GGA-PBEsol predicts that lattice diffusion of As in Rh (remark: the same calculation in r2SCAN missed its lab check) has an activation energy for migration of the As–vacancy pair on Rh sites of 1.47 eV.